{"formula": "surface step Zr(CH₃)I₃* → ZrI₃* + CH₃* on Al-terminated ZrAl₃(110) with the D0₂₃ structure", "xc": "RPBE//rev-vdW-DF2", "remark": "this method puts whole depositions too far uphill", "reaction energy at infinite separation of the adsorbed species [eV]": 0.03}
{"formula": "SiH₄* → SiH₃* + H* on CoSi(100) (Co/Si-terminated) with 1.3 nm⁻² of preadsorbed N,N'-diisopropylacetamidinate", "case": "1.56 nm² cell, iPr-amd: N,N'-diisopropylacetamidinate", "xc": "r2SCAN+rVV10//rev-vdW-DF2", "remark": "not checked against measurements; it may split as it lands; the slab's lower magnetic state isn't used", "reaction energy at infinite separation of the adsorbed species [eV]": -0.58}
{"formula": "reaction Al(N(CH3)2)(iPr-amd)* → Al(iPr-amd)* + N(CH3)2* on Al-terminated Ni2Al3(10-11)", "case": "iPr-amd: N,N'-diisopropylacetamidinate", "xc": "r2SCAN+rVV10//rev-vdW-DF2", "remark": "this method puts whole depositions too far uphill", "reaction energy at infinite separation of the adsorbed species [eV]": 0.01}
{"formula": "otherwise Cl-covered Ge(001)-2×1", "case": "reaction Cl* + H* → HCl(g) (recombinative desorption) at the two atoms of one dimer (Ge-Cl and Sn-H), 2.56 nm² cell", "xc": "rev-vdW-DF2//r2SCAN+rVV10", "remark": "not checked against measurements", "ΔE_rxn (separated products) [eV]": 1.09, "ΔEr to the adsorbed product state, prior to desorption [eV]": 0.43, "E_des of the gaseous product [eV]": 0.66}
{"formula": "the reaction O2* → 2 O* on Ir(211) precovered with 1.8 CH2CHCH2 per nm²", "case": "1.09 nm² cell", "xc": "rev-vdW-DF2", "remark": "not checked against measurements", "reaction energy at infinite separation of the adsorbed species [eV]": -2.45}
{"formula": "the reaction SiBrI3* → SiI3* + Br* on Si-terminated Mo5Si3(110)", "xc": "RPBE//rev-vdW-DF2", "remark": "not checked against measurements", "reaction energy at infinite separation of the adsorbed species [eV]": -0.23}
{"formula": "the reaction MoCl5* → MoCl4* + Cl* on Mo/Si-terminated tetragonal MoSi2(110)", "xc": "RPBE//rev-vdW-DF2", "remark": "this method puts whole depositions too far uphill", "reaction energy at infinite separation of the adsorbed species [eV]": -0.53}
{"formula": "CCHCHCHCCHCHC* dissociation into CHCHCCHCHC* and CHC* on Pt(111)", "xc": "optB88-vdW//rev-vdW-DF2", "remark": "not checked against measurements", "reaction energy at infinite separation of the adsorbed species [eV]": 0.64}
{"formula": "surface reaction MoF₅(ads) + H(ads) → MoF₄(ads) + HF(ads) on Mo/N-terminated β-Mo₂N(001)", "xc": "optB88-vdW//rev-vdW-DF2", "remark": "this method puts whole depositions too far uphill", "reaction energy at infinite separation of the adsorbed species [eV]": 1.09}
{"formula": "reaction HI* → H* + I* on Si-terminated NiSi₂(111) precovered with 6.9 I per nm²", "case": "surface cell area 1.15 nm²", "xc": "r2SCAN+rVV10//rev-vdW-DF2", "remark": "not checked against measurements; an adsorbed state may be short-lived", "reaction energy at infinite separation of the adsorbed species [eV]": -1.07}
{"formula": "the reaction Al(CH3)F* → AlF* + CH3* on Al/Ru-terminated RuAl(110)", "xc": "r2SCAN+rVV10//rev-vdW-DF2", "remark": "this method puts whole depositions too far uphill; the slab's lower magnetic state isn't used", "reaction energy at infinite separation of the adsorbed species [eV]": -0.24}
{"formula": "otherwise bare Ge(001)-(2×1)", "case": "reaction SiHCl2* → SiHCl* + Cl* (decomposition of an adsorbed fragment; the group's Cl moves to a surface Ge atom that is three or more bonds from its site, and its Si atom bonds to a surface Ge atom that is two bonds from its site) at the two atoms of one dimer (Ge-SiHCl2 and Ge-H), 2.56 nm² surface cell", "xc": "HSE06-D3(BJ)//r2SCAN+rVV10", "remark": "not checked against measurements; a state with two lone dangling bonds may have a lower, spin-polarized form; the reference surface relaxed to a lower form", "reaction energy (ΔE_rxn) [eV]": 0.66}
{"formula": "dissociation of adsorbed Ni(C₂H₅)Cl into Ni(C₂H₄)Cl* and H* on Al-terminated NiAl(100)", "xc": "optB88-vdW//rev-vdW-DF2", "remark": "this method puts whole depositions too far uphill", "reaction energy at infinite separation of the adsorbed species [eV]": -0.37}
{"formula": "surface step Si₂H₆* + Br* → SiH₃SiH₂* + HBr* on the Si-terminated TaSi₂(101̄2) surface carrying 7.9 preadsorbed Br per nm²", "case": "surface cell area 1.53 nm²", "xc": "r2SCAN+rVV10//rev-vdW-DF2", "remark": "not checked against measurements; the surface itself rearranges; it may split as it lands; the layer rearranges into a higher form than its reference, and a lower one may exist; an adsorbed state may be short-lived; the layer has a lower arrangement that the search missed; may include a further rebuilding of the surface", "reaction energy at infinite separation of the adsorbed species [eV]": 0.61}
{"formula": "bare Ta(110)", "case": "reaction SiCl4 → SiCl3* + Cl* (dissociative adsorption), 1.23 nm² cell", "xc": "r2SCAN+rVV10", "remark": "not checked against measurements; other bonds change too", "reaction energy relative to the separated reactants [eV]": -7.37}
{"formula": "dissociation of adsorbed Si₃H₈ into SiH₃SiH₂SiH₂* and H* on the Ni/Si-terminated (111) surface of NiSi at a Cp precoverage of 1.9 nm⁻²", "case": "surface cell area 1.54 nm²", "xc": "rev-vdW-DF2", "remark": "not checked against measurements", "reaction energy at infinite separation of the adsorbed species [eV]": -1.28}
{"formula": "CCCHC(O)CO* dissociation into CCCHCO* and CO* on Rh(100)", "xc": "RPBE//rev-vdW-DF2", "remark": "not checked against measurements", "reaction energy at infinite separation of the adsorbed species [eV]": -1.08}
{"formula": "reaction CH₃OH* + O* → CH₃O* + OH* on Ru(0001) precovered with 9.8 O per nm²", "case": "surface cell area 1.02 nm²", "xc": "RPBE//rev-vdW-DF2", "remark": "not checked against measurements", "reaction energy at infinite separation of the adsorbed species [eV]": 0.35}
{"formula": "clean TiN(100)", "case": "reaction Ta(NMe2)5 → Ta(NMe2)4* + NMe2* (dissociative adsorption), 1.16 nm² surface cell", "xc": "r2SCAN+rVV10", "remark": "not checked against measurements; the path was followed in a higher electronic state", "reaction energy relative to the separated reactants [eV]": -1.88}
{"formula": "reaction C₂H₂* → CHC* + H* on Ru/Si-terminated CsCl-type RuSi(110) with 9.3 SiCl per nm² preadsorbed", "case": "surface cell area 0.97 nm²", "xc": "RPBE//rev-vdW-DF2", "remark": "not checked against measurements; the surface itself rearranges; the layer rearranges into a lower form than its reference; an adsorbed state may be short-lived; the layer has a lower arrangement that the search missed; the products may have a lower form, or attract", "reaction energy at infinite separation of the adsorbed species [eV]": 2.25}
{"formula": "(110)-oriented silicon in which every top surface atom carries one H atom", "case": "etch step (*Si)(*SiH)2SiH + F(g) → (*Si)(*SiH)2Si• + HF(g) (F• taking H), 1.25 nm² surface cell", "xc": "HSE06-D3(BJ)//r2SCAN+rVV10", "remark": "not checked against measurements", "E(separated products) − E(separated reactants) [eV]": -2.50, "reaction energy from separated reactants to adsorbed products [eV]": -2.68, "desorption energy of the gas-phase product [eV]": 0.18}
{"formula": "CNH* → NH* + C* over the Si-terminated HfSi(210) surface, axes b < c < a", "xc": "r2SCAN+rVV10//rev-vdW-DF2", "remark": "not checked against measurements; the surface itself rearranges", "reaction energy at infinite separation of the adsorbed species [eV]": -0.64}
{"formula": "LaAlO₃ in the amorphous state", "case": "reaction Al-O + HF → Al-F + H-O of one molecule with one Al-O bond, at one 1.78 Å bond of the attacked AlO4 unit, selected for low transition-state energy, the leaving O bound to 3 Al and 1 La at 91°, 92° and 175° from the bond", "xc": "PBE0-D3(BJ) on r2SCAN+rVV10 geometries", "remark": "the same calculation in r2SCAN+rVV10 missed its lab check on reaction energies; a learned potential made the glass; other bonds change too; the search is unsure in glasses with a metal; the molecule falls apart with no barrier; the attacked bond doesn't fully break", "ΔEr with respect to the isolated gas molecule and the empty glass host (exothermic if < 0) [eV]": -1.54}
{"formula": "amorphous As2Se3", "case": "reaction As-Se + HF → As-F + H-Se of one molecule with one As-Se bond, at one 2.41 Å bond picked as typical, with the attacked As bonded to 3 Se, and the leaving Se to 2 As at an angle of 94° to the bond", "xc": "r2SCAN on r2SCAN+rVV10 geometries", "remark": "the same calculation in r2SCAN+rVV10 missed its lab check on reaction energies; a learned potential made the glass", "ΔEr with respect to the isolated gas molecule and the empty glass host (exothermic if < 0) [eV]": 0.58}